| Crystal | Symmetry | System | Method | Remark | Result |
|---|---|---|---|---|---|
| Sc2Au4Zn5 | Fmmm | - | r2SCAN meta-GGA | - | free-carrier plasma frequency 2.64 eV; r.m.s. Fermi speed 4.01 ×10⁵ m/s; ρλ 30.5 ×10⁻¹⁶ Ω m²; min. plasma freq. 2.57 eV; plasma frequency along the direction where it is highest 2.68 eV; ρλ product along the best axis 28.3 ×10⁻¹⁶ Ω m² |
| Ag2FeSbO6 | P21/c | - | r2SCAN+U | - | band gap pressure coefficient -2.7 meV/GPa; calculated band-gap deformation potential dE_g/d ln V 0.44 eV; calculated hydrostatic deformation potential of the lowest direct gap (dE/d ln V) 0.25 eV; logarithmic derivative of the magnetic moment with respect to volume 0.10; modulus of hydrostatic compression 161 GPa |
| GdPt2Sn | P63/mmc | 119Sn Mössbauer spectrum | r2SCAN meta-GGA | - | isomer shift at Sn nuclei (CaSnO3 or SnO2 standard) 1.53 mm/s; Mössbauer quadrupole splitting of tin -1.32 mm/s; tin electric field gradient (Vzz) 16.0 ×10²¹ V/m²; EFG asymmetry parameter η at the Sn site 0.00 |
| Sr2GaSn | Amm2 | - | r2SCAN meta-GGA | - | hyperbolic bandwidth 0.36 eV; mean imaginary part of the interband dielectric function from 800 to 2500 nm 9.5 |
| Rb2Ni3Se4 | Fddd | - | r2SCAN meta-GGA | - | band gap pressure coefficient -9.6 meV/GPa; calculated band-gap deformation potential dE_g/d ln V 0.19 eV; calculated hydrostatic deformation potential of the lowest direct gap (dE/d ln V) 0.18 eV; modulus of hydrostatic compression 20.2 GPa |
| Cu2Au2In | C2/m | - | r2SCAN meta-GGA | - | imaginary part of the interband dielectric function at 3 eV 8.4; imaginary part of the interband dielectric function at 5 eV 5.3 |
| Ca8P5H | I-4 | - | r2SCAN meta-GGA | - | electron effective mass mn* (density of states) 3.6 mₑ; effective conduction band density of states (300 K) 1.7e+20 per cm³; spacing of the two lowest CBs 0.18 eV; mh* 0.99 mₑ; DOS effective mass m*_DOS (holes) 1.9 mₑ; NV (300 K) 6.8e+19 per cm³ |
| Li2CaPbCl6 | R3 | - | r2SCAN+SOC | - | SOC-induced valence-band spin splitting 20 meV; SOC-induced conduction-band spin splitting 110 meV; CB spin-splitting coefficient α 0.48 eV Å |
| CoRh2GeO6 | R3 | - | r2SCAN+U | - | net magnetic moment μ 0.30 μ_B/atom |
| Y5MgAg6 | Immm | - | r2SCAN meta-GGA | - | Fermi-level DOS projected onto Y 4d orbitals (per eV per Y atom) 0.98; Fermi-level DOS projected onto Ag 4d orbitals (per eV per Ag atom) 0.058 |
| BaIrGa3 | Pm-3m | - | r2SCAN meta-GGA | metallic, and in good metals electrons carry most of the heat | bulk-to-shear modulus ratio 1.92; compressional wave velocity 4.29 km/s; transverse sound velocity 2.38 km/s; average speed of sound 2.65 km/s; T_Debye 278 K; theoretical minimum κL 0.63 W/m-K |
| Ca3Au4Ge2 | C2/m | - | r2SCAN meta-GGA | - | atomic volume 21.8 Å³/atom |
| Mg30ZnNiO32 | P4/mmm | - | r2SCAN+U | - | E_f -2.95 eV atom⁻¹ |
| Hf2Co12P7 | P-6 | - | r2SCAN meta-GGA | - | per-atom electron population of the occupied Hf(5d) states 3.3; barycentre of the filled part of the Hf 5d band referenced to the Fermi energy -3.68 eV; per-atom electron population of the occupied Co(3d) states 7.9; barycentre of the filled part of the Co 3d band referenced to the Fermi energy -2.44 eV; per-atom electron population of the occupied P(3p) states 3.7; barycentre of the filled part of the P 3p band referenced to the Fermi energy -5.87 eV |
| CrSb3(PO4)6 | R3 | - | r2SCAN+U | - | me* 0.77 mₑ |
| Mg2RhGe2 | C2/m | - | r2SCAN meta-GGA | - | 450 nm reflectance 48 %; 550 nm reflectance 47 %; 633 nm reflectance 52 %; 650 nm reflectance 53 % |
| Y2RhIrGa4 | Amm2 | - | r2SCAN meta-GGA | - | free-carrier plasma frequency 4.56 eV; r.m.s. Fermi speed 4.86 ×10⁵ m/s; ρλ 12.6 ×10⁻¹⁶ Ω m²; min. plasma freq. 4.10 eV; plasma frequency along the direction where it is highest 5.26 eV; ρλ product along the best axis 10.0 ×10⁻¹⁶ Ω m² |
| ZrSnSeS3 | Pmn21 | 119Sn Mössbauer spectrum | r2SCAN+rVV10 | - | isomer shift at Sn nuclei (CaSnO3 or SnO2 standard) 1.22 mm/s; Mössbauer quadrupole splitting of tin -0.50 mm/s; tin electric field gradient (Vzz) 6.03 ×10²¹ V/m²; EFG asymmetry parameter η at the Sn site 0.12 |
| Sr2Sb | I4/mmm | - | r2SCAN+rVV10 | - | imaginary part of the interband dielectric function at 0.5 eV 2.5; imaginary part of the interband dielectric function at 0.75 eV 2.7; imaginary part of the interband dielectric function at 1 eV 3.0; imaginary part of the interband dielectric function at 1.25 eV 3.5; imaginary part of the interband dielectric function at 1.5 eV 4.3; imaginary part of the interband dielectric function at 2 eV 3.0 |
| PbBiS2Br | P21/m | - | HSE06 hybrid DFT | - | calculated band-gap energy 1.88 eV |
| SrAu6Ge3 | R3 | - | r2SCAN meta-GGA | - | strontium electric field gradient (Vzz) -2.77 ×10²¹ V/m²; EFG asymmetry parameter η at the Sr site 0.00; Sr NQCC (absolute value) 20.4 MHz; highest pure quadrupole resonance frequency of strontium 3.40 MHz |
| Mg10PtBi4 | I4/m | - | r2SCAN+rVV10 | - | electron effective mass mn* (density of states) 0.11 mₑ; effective conduction band density of states (300 K) 8.9e+17 per cm³; spacing of the two lowest CBs 0.06 eV; mh* 0.33 mₑ; DOS effective mass m*_DOS (holes) 2.3 mₑ; NV (300 K) 8.5e+19 per cm³ |
| ZrCuAl2 | P4/mmm | - | r2SCAN meta-GGA | - | free-carrier plasma energy without interband screening 4.87 eV; smallest principal value of unscreened ħω_p 4.60 eV; energy of the lowest-lying plasmon 16.25 eV; solar absorptance of an opaque sample 47 %; visible transmittance T_vis at a film thickness of 10 nm 31 %; hyperbolic bandwidth 0.00 eV |
| ZrCrB2 | Amm2 | - | r2SCAN meta-GGA | - | E_f -0.52 eV atom⁻¹ |